Simulation summary

Q: What does r2SCAN meta-GGA give for antiperovskite GaCo3N?
A: The number of electrons in occupied 3d states per Co atom is 7.8, the band center ε_3d − E_F of occupied Co states is -2.40 eV, the number of electrons in occupied 4s states per Ga atom is 1.3, the band center ε_4s − E_F of occupied Ga states is -8.10 eV, the number of electrons in occupied 4p states per Ga atom is 2.4 and the band center ε_4p − E_F of occupied Ga states is -4.26 eV.

Q: What does r2SCAN meta-GGA give for TaRuRhPd (space group Pmmm)?
A: The (ρλ)_max (worst transport axis) is 12.0 ×10⁻¹⁶ Ω m².

Q: What does r2SCAN meta-GGA give for SrRh2GaGe (space group P4/nmm)?
A: The number of electrons in occupied 4s states per Ge atom is 1.5, the band center ε_4s − E_F of occupied Ge states is -9.30 eV, the number of electrons in occupied 4p states per Ge atom is 2.9 and the band center ε_4p − E_F of occupied Ge states is -3.50 eV.

Task: estimate the r2SCAN meta-GGA result for monoclinic BiLaBa2O6 (space group P21/c, monoclinic).
Answer: E_above_hull 0.0 meV per atom, E_coh per atom 5.33 eV atom⁻¹, density 7.00 g/cm³ and formation energy per atom including spin-orbit coupling -2.554 eV atom⁻¹

Task: estimate the r2SCAN+U result for Na2CrF4 (space group P21/c).
Answer: elastic stiffness constant C44 29.3 GPa, elastic stiffness constant C55 19.3 GPa, elastic stiffness constant C66 27.2 GPa, elastic stiffness constant C15 9.2 GPa, elastic stiffness constant C25 0.8 GPa and elastic stiffness constant C35 10.3 GPa

Q: What does r2SCAN meta-GGA give for orthorhombic NiDyGe2 (space group Immm, orthorhombic)?
A: The Im ε_inter at ħω = 3 eV is 16 and the Im ε_inter at ħω = 5 eV is 12.

Task: estimate the r2SCAN+rVV10 shifted to the HSE06 gap result for tetragonal BiSrSe2F (space group P4/nmm, tetragonal).
Answer: theoretical energy difference ΔE (absorption onset minus band gap) 0.00 eV, direct-transition absorption onset at α = 10 × 10⁴ cm⁻¹ 1.42 eV, direct absorption coefficient at 589 nm 61 per μm and ideal solar cell efficiency for a 0.5 μm thick absorber with direct absorption only 31.3 %

Task: estimate the r2SCAN meta-GGA result for monoclinic WZn2CuO6 (space group P21/c, monoclinic).
Answer: E_above_hull 101 meV per atom, E_coh per atom 4.85 eV atom⁻¹, density 7.42 g/cm³ and formation energy per atom including spin-orbit coupling -1.660 eV atom⁻¹